First-principles data

r2SCAN+rVV10 run on P63/mmc CaIn2P2(0001) on P-421m BaS3(101) finished: work of separation per unit area = 1.06 J/m², shortest film–substrate distance = 2.52 Å, potential step due to the interface dipole = 1.40 eV
r2SCAN+rVV10 run on TlErS2(0001) [R-3m]/barium titanate (100) [P4mm] interface finished: work of separation per unit area = 0.249 J/m², shortest film–substrate distance = 2.90 Å, potential step due to the interface dipole = 0.902 eV
r2SCAN+rVV10 run on P63mc AlN(10-10) on R-3m RbTbS2(10-11) finished: work of separation per unit area = 0.736 J/m², shortest film–substrate distance = 2.28 Å, potential step due to the interface dipole = 1.25 eV
r2SCAN+rVV10 run on AlInAs2(001) [P-4m2] [zincblende (100)]/chromium nitride (100) [Fm-3m] interface finished: work of separation per unit area = 1.13 J/m², shortest film–substrate distance = 2.24 Å, potential step due to the interface dipole = 0.344 eV
r2SCAN+rVV10 run on Fm-3m Pt(100) on Fm-3m ScSe(100), fit 2 finished: work of separation per unit area = 3.40 J/m², shortest film–substrate distance = 2.45 Å, contact potential Vc = 2.80 eV
r2SCAN+rVV10 run on hafnium(0001) [P6_3/mmc]/AlInN2(110) [Pmc2_1] [wurtzite (10-10)] interface, coincidence cell 2 (remark: this method failed a lab check: work of separation) finished: work of separation per unit area = 3.69 J/m²
r2SCAN+rVV10 run on zirconium monotelluride (10-10) [P-6m2]/iridium(100) [Fm-3m] interface finished: work of separation per unit area = 2.40 J/m², shortest film–substrate distance = 2.62 Å, contact potential Vc = -1.08 eV
r2SCAN+rVV10 run on Im-3m Ta(100) on Pm-3m BaZrO3(100) (remark: this method failed a lab check: work of separation) finished: work of separation per unit area = 2.12 J/m²
r2SCAN+rVV10 run on Fm-3m BaF2(111) on P63/mmc SrCuAs(11-20), fit 2 finished: work of separation per unit area = 0.738 J/m², shortest film–substrate distance = 2.12 Å, potential step due to the interface dipole = -0.951 eV
r2SCAN+rVV10 run on palladium thiophosphate (0001) [P-3m1]/Sr4As2O(001) [I4/mmm] interface finished: work of separation per unit area = 0.270 J/m², shortest film–substrate distance = 3.05 Å, potential step due to the interface dipole = 1.54 eV
r2SCAN+rVV10 run on scandium oxysulfide (0001) [P6_3/mmc]/silver indium telluride (110) [I-42d] interface finished: work of separation per unit area = 0.213 J/m², shortest film–substrate distance = 2.23 Å, potential step due to the interface dipole = -0.409 eV
r2SCAN+rVV10 run on titanium nitride (100) [Fm-3m]/tin dioxide (110) [P4_2/mnm] interface (remark: this method failed a lab check: work of separation) finished: work of separation per unit area = 1.84 J/m²
r2SCAN+rVV10 run on sodium(110) [Im-3m]/lithium oxide (111) [Fm-3m] interface (remark: this method failed a lab check: work of separation) finished: work of separation per unit area = 0.168 J/m²
r2SCAN+rVV10 run on F-43m HoNiSb(110) on P42/nmc ZrO2(100) finished: work of separation per unit area = 1.52 J/m², shortest film–substrate distance = 1.94 Å, potential step due to the interface dipole = 0.855 eV
r2SCAN+rVV10 run on Yb3Si5(10-10) [P-62m]/ruthenium(10-10) [P6_3/mmc] interface finished: work of separation per unit area = 4.40 J/m², shortest film–substrate distance = 2.37 Å, contact potential Vc = -0.646 eV
r2SCAN+rVV10 run on Sb2Te(0001) [P-3m1]/hafnium dihydride (101) [I4/mmm] interface finished: work of separation per unit area = 0.889 J/m², shortest film–substrate distance = 2.46 Å, contact potential Vc = 0.721 eV
r2SCAN+rVV10 run on Ca3Ti2O7(100) [Cmc2_1]/calcium oxide (100) [Fm-3m] interface finished: work of separation per unit area = 0.792 J/m², shortest film–substrate distance = 2.32 Å, potential step due to the interface dipole = 0.0969 eV
r2SCAN+rVV10 run on copper aluminum disulfide (110) [I-42d]/hafnium oxide (110) [Fm-3m] interface finished: work of separation per unit area = 1.84 J/m², shortest film–substrate distance = 1.81 Å, potential step due to the interface dipole = 3.00 eV
r2SCAN+rVV10 run on yttrium tetraboride (110) [P4/mbm]/PrMg(100) [Pm-3m] interface finished: work of separation per unit area = 3.86 J/m², shortest film–substrate distance = 2.69 Å, contact potential Vc = 2.03 eV
r2SCAN+rVV10 run on sodium lutetium sulfide (10-14) [R-3m]/copper aluminum disulfide (110) [I-42d] interface finished: work of separation per unit area = 0.762 J/m², shortest film–substrate distance = 2.32 Å, potential step due to the interface dipole = -1.82 eV
r2SCAN+rVV10 run on zinc telluride (111)A [F-43m]/lithium oxide (111) [Fm-3m] interface, coincidence cell 2 finished: work of separation per unit area = 0.486 J/m², shortest film–substrate distance = 2.05 Å, potential step due to the interface dipole = 2.02 eV
r2SCAN+rVV10 run on palladium diarsenide (100) [Pa-3]/chromium nitride (100) [Fm-3m] interface (remark: this method failed a lab check: work of separation) finished: work of separation per unit area = 1.33 J/m²
r2SCAN+rVV10 run on tantalum nitride (10-11) [P-6m2]/barium triselenide (101) [P-42_1m] interface (remark: this method failed a lab check: work of separation) finished: work of separation per unit area = 3.60 J/m²
r2SCAN+rVV10 run on Pnma PdSi(101) on I-42d MgGeAs2(001) (remark: this method failed a lab check: work of separation) finished: work of separation per unit area = 1.59 J/m²